Calculated properties

Q: What does LAK with a full core hole on r2SCAN geometries give for an O atom (neighbours Ga at 1.91 Å (which has 4 O), Zn at 1.96 Å (4 O), Zn at 2.11 Å (4 O), In at 2.20 Å (5 O); 2.18 Å from the defect) at an O vacancy (charge +2; the missing O was bonded to 3 Ga and 1 Zn; nearest metals Ga at 2.1 Å, Ga at 2.3 Å, Ga at 2.3 Å, Zn at 2.4 Å and Ga at 3.0 Å) in amorphous In-Ga-Zn oxide (In:Ga:Zn = 1:3:2) (1 eV broadening, energy scale calibrated to ZnO's measured peak) (remark: not checked against measurements; a learned potential made the glass)?
A: The O K-edge XANES peak height (absolute cross section, peak 1 of 3) is 1.03 Mb, the O K-edge XAS intensity at the top of peak 2 of 3 (as a cross section) is 0.72 Mb and the O K-edge absorption cross section at the 3rd of 3 peaks is 0.55 Mb.

Task: estimate the DD-RSH-CAM result for a Ga substitutional on Ge (Ga_{Ge}) in ordered GeSe0.25S0.75 (P-1, no. 2) (ordered compound, not a random alloy, Wyckoff site 2i, 3 × S at d_avg = 2.44 Å) (remark: this method missed its lab check).
Answer: most positive stable charge 1 e and lowest thermodynamically stable charge state -1 e

Task: estimate the ωB97M-V//r2SCAN+rVV10 result for the WCl5/monoclinic HfO2(001) adsorption system, bare surface (coverage 0.95 per nm², reacted: split into WCl4 (on Hf and O) and Cl (on Hf), 1 W-Cl bond opened) (remark: not checked against measurements; the surface is metastable, as it has a lower form; other products may be lower).
Answer: reactive chemisorption energy, gas-phase reference (negative = exothermic) -5.13 eV

Task: estimate the r²SCAN result for the Al–H complex (Al_{Sc}–H_{i}) in cubic Sc2O3 (Ia-3, no. 206) (lowest-energy configuration for each charge state) (remark: not checked against measurements).
Answer: relaxation volume for q = +1, EF at the VBM -5.7 Å^3, defect relaxation volume in charge state +1 at EF = E_CBM -4.4 Å^3, minimum dE_f/dε over defect orientations for biaxial tensile strain in the (001) plane, q = +1, EF at the VBM 47 meV/%, upper bound over defect orientations of the formation energy change per unit tensile biaxial strain in the (001) plane, charge +1, Fermi level at VBM 107 meV/%, rate of change of the formation energy with uniaxial-stress tensile strain along [110], q = +1, Fermi energy at the valence band edge, lowest value over orientations 4 meV/% and formation energy change per unit tensile strain under [110] uniaxial stress, highest value over orientations, q = +1, EF at the valence band maximum 47 meV/%

Q: What does r2SCAN+rVV10 give for a vanadium substitutional on Al in ordered AlSb0.75As0.25 (P-43m, no. 215) (ordered alloy)?
A: The nearest-neighbour V–As distance, charge state 0 is 2.51 Å, the magnitude of the V displacement from its lattice site for defect charge 0 is 0.10 Å, the nearest-neighbour V–As distance, charge state -1 is 2.52 Å and the magnitude of the V displacement from its lattice site for defect charge -1 is 0.27 Å.

Q: What does RPBE on rescaled r2SCAN geometries give for a freestanding NW (wire axis ∥ [2-1-10], D = 1.15 nm) of Ni2Al3 (P-3m1, no. 164) (31-atom Al19Ni12 repeat unit, axial transport at 300 K) (remark: not checked against measurements)?
A: The ballistic conductance is 6.16 G₀, the ballistic conductance per unit area is 0.441 ×10¹⁵ S/m², the conductance per unit cross section relative to bulk in the ballistic limit is 0.767 and the conductivity normalised by its bulk value at the same constant τ is 0.503.

Q: What does rev-vdW-DF2 give for the surface reaction SiH2I2* → SiH2I* + I* on the silicon-terminated (111) face of C54-phase TiSi2 at an initial CH3 coverage of 10.3 per nm² (1.36 nm² of surface per periodic cell) (remark: the layer has a lower arrangement that the search missed; the surface itself rearranges; counts from the reactant's rearranged layer; may include a further rebuilding of the surface; the barrier may be too low, as DFT didn't follow the whole path)?
A: The r(I···Si) of the scissile bond in the transition structure is 3.61 Å, the abs(ν_imag) at the TS, rigid slab is 48 cm^-1, the net adsorbate charge at the transition state from Bader analysis is -0.59 e and the change in forward activation energy on including zero-point energy is -0.08 eV.

Q: What does optB88-vdW//rev-vdW-DF2 give for Ta(CH3O)4(NH3)* → Ta(CH3O)3(NH3)* + CH3O* on the N-terminated ε-TaN(10-11) surface (remark: the same calculation in rev-vdW-DF2 missed its lab check; the barrier may be too low, as DFT didn't follow the whole path)?
A: The activation energy from the adsorbed reactant is 0.36 eV.

Task: estimate the HSE result for Cd on a lattice site (Cd_{C}) in cubic diamond (C) (charge -1, spin 1/2, about C3v symmetry, nucleus: C with 4 C at 1.54 to 1.57 Å, 4.7 Å from the atom with the most spin, mean of 3 alike).
Answer: ¹³C hyperfine A-tensor eigenvalue closest to zero 4.26 MHz, ¹³C hyperfine principal value A2 (intermediate in magnitude) 4.47 MHz, principal ¹³C hyperfine coupling constant of largest magnitude 5.71 MHz and core-polarization correction to the ¹³C Fermi-contact hyperfine coupling -0.28 MHz

Q: What does HSE06 on r2SCAN geometries give for a Zn atom (bonded to 4 O; 3.33 Å from the defect) at an O vacancy with one H 3.7 Å away (charge +1; as H on metal; the missing O was bonded to 3 In and 2 Zn; the metals nearest to the vacant site are Zn at 2.2 Å, In at 2.2 Å, In at 2.3 Å, In at 2.5 Å and Zn at 2.5 Å) in amorphous InGaZnO_x (In/Ga/Zn molar ratio 2/1/3) (remark: such values missed their lab check; a learned potential made the glass)?
A: The ⁶⁷Zn quadrupolar coupling constant C_Q is 16.8 MHz.

Q: What does r2SCAN ΔSCF on HSE06 geometries give for an O atom (bonded to 4 Hf at 2.15 to 2.27 Å; 2.5 Å from the defect's centre; 1.3 Å into the amorphous HfO2 from the SiO2/HfO2 interface nearest the channel's upper face) at an O vacancy (charge 0; 1.0 Å into the amorphous SiO2 from the SiO2/HfO2 interface nearest the channel's upper face) in a stack of Si(110)/SiO2/HfO2 stack (remark: atoms' shifts narrowly missed their lab check; one small model of the interface; includes this model's interface dipole)?
A: The shift in the oxygen 1s binding energy from its average in the interior of the amorphous SiO2 on the channel's upper face in the structure without the defect is -1.19 eV.

Q: What does PBEsol on HSE06 geometries give for Sn on In's site next to a vacancy of P in zinc-blende InP (F-43m) (charge +1, spin 1/2, about Cs symmetry, nucleus: In with 4 P at 2.55 to 2.57 Å, 7.22 Å from the atom with the most spin) (remark: this charge is never the stable one)?
A: The spin-up minus spin-down electron count in the atom's Voronoi cell is 0.008 electrons.

Task: estimate the rev-vdW-DF2 result for an ordered monolayer of the amine C6H7N (R-NH2 → RNH2*, R = phenyl) on clean MgO(100) (coverage 3.79 molecules nm⁻², 2 per surface cell) (remark: this kind of calculation missed its lab check; such changes were mostly too negative).
Answer: WF shift vs. uncoated substrate (flat-band vacuum-level step) -0.54 eV

Task: estimate the r2SCAN with half a core hole result for the O atom (of those within 4 Å) whose 1s level changes most at an O vacancy (charge +2) in amorphous ternary oxide containing indium and gallium in a mole ratio of 2 to 1 (remark: such values missed their lab check; a learned potential made the glass; some sites aren't minima in HSE06; some sites include a lasting rearrangement of the glass).
Answer: averaged shift in the absorption threshold energy of the O K edge relative to the same atom without the defect, 5 sites bonded to 3 In -0.44 eV, O K-edge onset shift relative to the same atom without the defect, averaged over the 6 sites bonded to 3 In and 1 Ga 0.01 eV, O K-edge onset shift relative to the same atom without the defect, averaged over the 4 sites bonded to 1 In and 2 Ga 0.30 eV, average shift in the center of gravity of the O K-edge absorption spectrum relative to the same atom without the defect (35 sites) -0.17 eV, O K-edge absorption centroid shift relative to the same atom without the defect, minimum over 35 sites -1.04 eV and shift in the centre of gravity of the O K-edge absorption with respect to the same atom in the absence of the defect, maximum across 35 sites 0.40 eV

Task: estimate the rev-vdW-DF2 result for ZrBr2* dissociation to ZrBr* + Br* on the (110) face of Al-terminated D0₂₃ (ZrAl3-type) ZrAl3 (remark: this method missed its lab check; the saddle has no imaginary mode on a rigid slab).
Answer: activation energy from the adsorbed reactant 0.60 eV

Q: What does DD-r2SCAN give for Pt on Ti's site in tetragonal SrTiO3 (I4/mcm) (net spin 0 μB at charge 0 and 1 μB at charge -1) (remark: depends on the cell's size; may include a distortion of the host itself; such values missed their lab check)?
A: The vertical optical ionization energy, electron to the conduction band, initial charge state -1 is 1.74 eV and the vertical PL energy, valence band hole captured by the defect at q = -1 is 2.01 eV.

Task: estimate the harmonic transition-state theory on r2SCAN+rVV10//rev-vdW-DF2 result for cyclo[CH(SiCl)CHCHCHCH](ads) → C5H5(ads) + SiCl(ads) over Si-terminated Mo5Si3 (110) (remark: the same calculation in rev-vdW-DF2 missed its lab check on barriers).
Answer: base-10 logarithm of the forward reaction rate constant in s⁻¹ at 200 °C 3.9, base-10 logarithm of the forward reaction rate constant in s⁻¹ at 300 °C 5.6, base-10 logarithm of the forward reaction rate constant in s⁻¹ at 400 °C 6.8 and common logarithm of the rate constant of the back reaction in s⁻¹ per site, at 300 °C and unit coverages 8.4

Q: What does DD-PBE0 on HSE06 geometries give for the N–N complex (N_{O}–N_{O}) in cassiterite (SnO2) (charge +2, spin 1, about C1 symmetry, nucleus: Sn with 5 O at 2.01 to 2.06 Å and 1 N at 2.34 Å, 2.34 Å from the atom with the most spin) (remark: the isotropic part lacks core polarization)?
A: The ¹¹⁹Sn isotropic hyperfine parameter is -228 MHz and the anisotropic part (A∥ − a)/2 of the ¹¹⁹Sn hyperfine interaction is -21.3 MHz.

Task: estimate the r²SCAN result for a Ta_Al substitutional defect at the Σ9 (221)[1-10] symmetric tilt GB in NiAl (CsCl type) (solute on the Al site 2.2 Å away from the interface plane, boundary area of 0.74 nm² per solute atom) (remark: not checked against measurements).
Answer: segregation energy relative to a substitutional site in bulk NiAl (negative = favorable segregation) -0.79 eV

Task: estimate the HSE result for interstitial H near the interface of Si3N4 on Si(111) (4.1 Å into the Si from interface 2, bonded to 2 Si at charge +1, bonded to 1 Si at charge -1, Fermi level at the VBM of Si, against H2 molecules) (remark: one site in one model; its depth differs with its charge; not checked against measurements).
Answer: E_f (q = -1) 2.45 eV

Task: estimate the HSE result for the O–O complex (O_{i}–O_{i}) in C-type Y2O3 (charge +1, spin 1/2, about C1 symmetry, nucleus: O with 1 O at 1.32 Å and 2 Y at 2.30 to 2.32 Å, part of the defect and with the most spin).
Answer: ¹⁷O A-tensor eigenvalue of smallest magnitude 47.6 MHz, intermediate-magnitude principal value of the ¹⁷O hyperfine tensor 49.8 MHz, largest-magnitude principal value of the ¹⁷O hyperfine tensor -241 MHz and core-polarisation term of the isotropic ¹⁷O HFCC 80.2 MHz

Q: What does PBEsol ΔSCF on r2SCAN+rVV10 geometries give for a surface Zr atom (bonded to 6 O, and to N of the adsorbate; 1.2 Å below the adsorbate-free surface's top heavy atom) beside the adsorbed product of the step O-H* + SiH(NMe2)3 → O-SiH(NMe2)2* + HNMe2 on hydroxylated (-111) surface of monoclinic ZrO2 with 4.5 bridging OH groups per nm² (adsorbed at a surface density of 0.75 × 10¹⁴ per cm²) (remark: its lab check passed, but had no case like this; the product may have lower forms; less sure for a transition metal in a compound)?
A: The zirconium 3d5/2 core-electron binding energy shift (ΔCEBE) from the same level in the substrate is 0.23 eV.

Task: estimate the G0W0@ωB97X-D3(BJ)//ωB97X-D3(BJ) result for gaseous SiFI2 (name: fluorodiiodosilyl radical) (remark: not checked against measurements).
Answer: IE of occupied level 1, numbered from the top with degenerate levels merged 8.8 eV, IE of occupied level 2, numbered from the top with degenerate levels merged 10.0 eV, IE of occupied level 3, numbered from the top with degenerate levels merged 10.3 eV, IE of occupied level 4, numbered from the top with degenerate levels merged 10.8 eV, IE of occupied level 5, numbered from the top with degenerate levels merged 11.3 eV and IE of occupied level 6, numbered from the top with degenerate levels merged 11.8 eV

Q: What does harmonic transition-state theory on RPBE//rev-vdW-DF2 give for dissociation of adsorbed Ir(acac)(CO)2 into Ir(CO)2* and acac* on iridium(211) bearing a NH precoverage of 7.7 nm⁻² (1.82 nm² cell, acac: acetylacetonate) (remark: may be too fast, as any rise to the separated fragments isn't counted)?
A: The log10 of the probability of reaction per impinging gas molecule at 300 °C, provided the layer does not block it is -16.0.

Task: estimate the HSE result for an Ir interstitial defect (Ir_{i}) in α-Al2O3 (R-3c, no. 167) (charge 0, spin 1/2, about C1 symmetry, nucleus: O with 3 Al at 1.81 to 1.98 Å and 1 Ir at 2.05 Å, 2.05 Å from the atom with the most spin) (remark: this charge is never the stable one).
Answer: p-orbital spin population in the atom's PAW sphere 0.038 electrons

Task: estimate the PBEsol ΔSCF on r2SCAN+rVV10 geometries result for a Sr atom (bonded to 10 C, and to 2 O of the surface) of intact adsorbed Sr(C5Me5)2 on SiO2(101) (α-cristobalite, single SiOH: 4.9 nm⁻²) (adsorbed at a surface density of 0.61 × 10¹⁴ per cm²) (remark: not checked against measurements; at best metastable, as a reacted form is lower).
Answer: core-level Sr 3d5/2 binding-energy shift (relative to Sr bonded to 10 C in gaseous Sr(C5Me5)2) -0.38 eV

Q: What does GGA-PBEsol give for the band of the Si-N stretch of NH2 bonded to Si (mixed with the motion of the slab's own bonds; one mode per cell) at the reacting site after the step N-HfCl3* + N2H4 → N-HfCl2(NHNH2)* + HCl (earlier: HfCl4 binds at N-H and loses Cl as HCl) on β-Si3N4(0001) surface terminated with 6.0 NH2 and 6.0 NH per nm² (cell covering 1.5 square nanometres) (remark: the product may have lower forms)?
A: The ⟨d⟩ of the stretching bonds is 1.712 Å.

Task: estimate the GGA-PBEsol result for GaN (F-43m) (in shear on (111) along [1-10], other stresses relaxed) (remark: not checked against measurements).
Answer: engineering shear strain at peak shear stress 35 %

Q: What does r2SCAN+rVV10 give for interstitial Na in orthorhombic Sb2Se3 (Pnma) (remark: this charge state isn't settled)?
A: The nearest-neighbour Na–Se distance, charge state -1 is 2.72 Å.

Task: estimate the r2SCAN+rVV10 result for the reaction W-O + HBr → W-Br + H-O of one molecule with one W-O bond in WO3 with an amorphous structure (transition structure for scission of a representative 1.91 Å bond in a 108° W–O–W bridge, target W bound to 5 O, departing O to 2 W) (remark: a learned potential made the glass; its cells are open ones, with large voids; the attacked bond doesn't fully break).
Answer: Bader charge on W at the site of attack 2.96 e, Bader effective charge of the departing O atom -1.11 e, partial charge (Bader) on the molecule's Br -0.40 e and Bader charge on the transferred H atom 0.40 e

Task: estimate the HSE06 (partly with r2SCAN force constants) + T-matrix and Boltzmann transport result for H on N's site in BN (F-43m) (neutral, H relaxed off the site, 1e20 defects/cm³) (remark: the same calculation in r2SCAN missed its lab check; from a small supercell, whose images affect the defect strongly; rough, as a distortion around the defect is nearly unstable).
Answer: mean rate of pure mass-difference scattering of phonons by defects at 3 THz 0.022 ns⁻¹, mean rate of pure mass-difference scattering of phonons by defects at 4 THz 0.068 ns⁻¹, mean rate of pure mass-difference scattering of phonons by defects at 6 THz 0.33 ns⁻¹, mean rate of pure mass-difference scattering of phonons by defects at 8 THz 1.0 ns⁻¹, mean rate of pure mass-difference scattering of phonons by defects at 12 THz 4.4 ns⁻¹ and mean rate of pure mass-difference scattering of phonons by defects at 16 THz 16 ns⁻¹

Q: What does PBEsol ΔSCF on HSE06 geometries give for a Si atom (bonded to 1 H at 1.50 Å, 2 O at 1.64 Å and 1 Si at 2.28 Å; bonded to the added H; 0.5 Å into the amorphous SiO2 from the interface) at interstitial H (charge 0; spin moment 1 μB; 0.1 Å into the Si from the interface) in a stack of SiO2 on Si(001) (model 2) (remark: atoms' shifts narrowly missed their lab check; one small model of the interface; the frozen core made Si's shifts 12% too large in test molecules; includes this model's interface dipole)?
A: The silicon 2p chemical shift excluding final-state screening, referred to the average photoemission line inside the Si without the defect is 0.75 eV and the contribution of final-state effects to ΔEB(Si 2p), measured from the mean EB inside the Si without the defect is 0.91 eV.